{"compound": "(100)-oriented FeNi4Pd surface", "space_group": "C2/m, #12", "system": "slab thickness = 3.8 Å", "method": "DFT-PBEsol", "electronic density of states near the Fermi level (within about 0.2 eV) [states/eV per atom]": 1.093, "spin polarization near the Fermi level [%]": -68.80, "largest local magnetic moment (spin contribution) [μB]": 2.801}
{"compound": "Ni4Pd2Pt", "space_group": "R3m, #160", "method": "r²SCAN+rVV10", "electronic density of states near the Fermi level (within about 0.2 eV) [states/eV per atom]": 0.716, "spin polarization near the Fermi level [%]": -58.32, "largest local magnetic moment (spin contribution) [μB]": 1.041}
{"compound": "(100)-oriented Ge2NbTi2 surface", "space_group": "P4/mbm, #127", "system": "slab thickness = 13.6 Å", "method": "DFT-r2SCAN", "electronic density of states near the Fermi level (within about 0.2 eV) [states/eV per atom]": 0.707}
{"compound": "Ag3Cu2", "space_group": "P4/mmm, #123", "method": "mBEEF", "electronic density of states near the Fermi level (within about 0.2 eV) [states/eV per atom]": 0.282}
{"compound": "(001)-oriented CuSiZr surface", "space_group": "Pnma, #62", "system": "slab thickness = 7.2 Å", "method": "r²SCAN+SOC", "electronic density of states near the Fermi level (within about 0.2 eV) [states/eV per atom]": 0.738}
{"compound": "(010)-oriented FeNi5 surface", "space_group": "Cmmm, #65", "system": "slab thickness = 5.2 Å", "method": "DFT-PBEsol", "remark": "doubtful", "electronic density of states near the Fermi level (within about 0.2 eV) [states/eV per atom]": 1.103, "spin polarization near the Fermi level [%]": -54.70}
{"compound": "(100)-oriented GeNi6Te2 surface", "space_group": "I4mm, #107", "system": "slab thickness = 3.7 Å", "method": "DFT-HSE06", "electronic density of states near the Fermi level (within about 0.2 eV) [states/eV per atom]": 0.409}
{"compound": "PdHg", "space_group": "P213", "method": "DFT-PBEsol", "electronic density of states near the Fermi level (within about 0.2 eV) [states/eV per atom]": 0.419}
{"compound": "(101)-oriented Au2InMg3 surface", "space_group": "P4/mmm, #123", "system": "slab thickness = 12.5 Å", "method": "HSE03+SOC", "electronic density of states near the Fermi level (within about 0.2 eV) [states/eV per atom]": 0.311}
{"compound": "PdRh", "system": "(11-20) film, roughly 10 angstroms thick", "method": "DFT-PBEsol", "electronic density of states near the Fermi level (within about 0.2 eV) [states/eV per atom]": 1.787}
{"compound": "HfRhNiZn", "space_group": "I-4m2", "method": "DFT-PBEsol", "electronic density of states near the Fermi level (within about 0.2 eV) [states/eV per atom]": 0.345, "Fermi-surface average of vF [10⁵ m/s]": 5.759, "Voigt–Reuss–Hill shear modulus [GPa]": 63.12, "E_Hill [GPa]": 170.1, "C11 [GPa]": 225.0, "C12 [GPa]": 156.2}
{"compound": "Y2PtTe", "system": "(11-20) film, about 10 Å thick (on the ordered crystal's own axes), with Ir for the outermost Pt", "method": "DFT (LDA)", "electronic density of states near the Fermi level (within about 0.2 eV) [states/eV per atom]": 0.619}
{"compound": "(001)-oriented Pd2Ti surface", "space_group": "I4/mmm, #139", "system": "slab thickness = 12.9 Å", "method": "DFT (LDA)", "electronic density of states near the Fermi level (within about 0.2 eV) [states/eV per atom]": 0.898}
{"compound": "VCr7", "space_group": "I4/mmm", "system": "(100) surface, 6.0 Å film", "method": "vdW-DF2", "electronic density of states near the Fermi level (within about 0.2 eV) [states/eV per atom]": 1.276}
{"compound": "Ba2NiGe", "space_group": "R3m", "system": "(11-20) surface, 4.3 Å film", "method": "DFT-r2SCAN", "electronic density of states near the Fermi level (within about 0.2 eV) [states/eV per atom]": 1.118}
{"compound": "HfCuSi2", "system": "(100) film, about 7 Å thick", "method": "DFT-PBEsol", "electronic density of states near the Fermi level (within about 0.2 eV) [states/eV per atom]": 0.576}
{"compound": "BaF6Ni", "system": "(11-20) film, thickness ≈ 11 Å, Cl substituted for the outermost F", "method": "optB88-vdW", "electronic density of states near the Fermi level (within about 0.2 eV) [states/eV per atom]": 0.318, "spin polarization near the Fermi level [%]": 76.81, "largest local magnetic moment (spin contribution) [μB]": 0.839}
{"compound": "(10-10)-oriented In2NTi6 surface", "space_group": "P-3m1, #164", "system": "slab thickness = 20.4 Å", "method": "r²SCAN+D3(BJ)-ATM", "electronic density of states near the Fermi level (within about 0.2 eV) [states/eV per atom]": 1.183}
{"compound": "TiIr2", "space_group": "Cmmm", "method": "DFT-r2SCAN", "electronic density of states near the Fermi level (within about 0.2 eV) [states/eV per atom]": 0.564}
{"compound": "NbW4Mo", "space_group": "Amm2", "system": "(110) surface, 7.8 Å film", "method": "DFT-HSE06", "electronic density of states near the Fermi level (within about 0.2 eV) [states/eV per atom]": 0.568}
{"compound": "(0001)-oriented Ag3Sn surface", "space_group": "P63/mmc, #194", "system": "slab thickness = 7.1 Å", "method": "DFT-PBEsol", "remark": "doubtful: the k-mesh, or the interpolation on it, may be too coarse", "electronic density of states near the Fermi level (within about 0.2 eV) [states/eV per atom]": 0.328}
{"compound": "Hf5CN4", "space_group": "C2/m", "system": "(110) surface, 12.1 Å film", "method": "DFT (LDA)", "electronic density of states near the Fermi level (within about 0.2 eV) [states/eV per atom]": 0.296}
{"compound": "FeTa2V", "space_group": "Fm-3m, #225", "method": "MS0", "electronic density of states near the Fermi level (within about 0.2 eV) [states/eV per atom]": 1.024, "Fermi-surface average of vF [10⁵ m/s]": 2.894}
{"compound": "(110)-oriented CoMnRhTi surface", "space_group": "F-43m, #216", "system": "slab thickness = 6.3 Å", "method": "DFT-r2SCAN", "remark": "doubtful", "electronic density of states near the Fermi level (within about 0.2 eV) [states/eV per atom]": 0.579, "spin polarization near the Fermi level [%]": -41.66, "largest local magnetic moment (spin contribution) [μB]": 3.956}
{"compound": "Ta4Mo5", "space_group": "I4/mmm", "system": "(110) surface, 13.6 Å film", "method": "rev-vdW-DF2", "electronic density of states near the Fermi level (within about 0.2 eV) [states/eV per atom]": 0.770}
{"compound": "(10-10)-oriented AlCTa2 MAX phase surface", "space_group": "P63/mmc, #194", "system": "slab thickness = 5.3 Å", "method": "r²SCAN+SOC", "remark": "doubtful", "electronic density of states near the Fermi level (within about 0.2 eV) [states/eV per atom]": 0.439}
{"compound": "(100)-oriented Mn2TiV6 surface", "space_group": "C2/m, #12", "system": "slab thickness = 17.6 Å", "method": "r²SCAN+rVV10", "electronic density of states near the Fermi level (within about 0.2 eV) [states/eV per atom]": 1.061}
{"compound": "(010)-oriented GeInTe3 surface", "space_group": "P21/m, #11", "system": "slab thickness = 4.2 Å", "method": "DFT-r2SCAN", "electronic density of states near the Fermi level (within about 0.2 eV) [states/eV per atom]": 0.259}
{"compound": "(110)-oriented Ag5Au surface", "space_group": "P4/mmm, #123", "system": "slab thickness = 8.1 Å", "method": "DFT-PBEsol", "remark": "doubtful", "electronic density of states near the Fermi level (within about 0.2 eV) [states/eV per atom]": 0.305}
{"compound": "Ru3Pt5", "space_group": "P4/mmm", "system": "(110) surface, 9.6 Å film", "method": "DFT-PBEsol", "remark": "doubtful", "electronic density of states near the Fermi level (within about 0.2 eV) [states/eV per atom]": 1.378}
{"compound": "Ti2Ni", "space_group": "I4/mcm", "method": "DFT-HSE06", "electronic density of states near the Fermi level (within about 0.2 eV) [states/eV per atom]": 0.804}
{"compound": "Cu8In", "space_group": "I4/mmm", "system": "(100) surface, 11.6 Å film", "method": "DFT-PBEsol", "electronic density of states near the Fermi level (within about 0.2 eV) [states/eV per atom]": 0.353}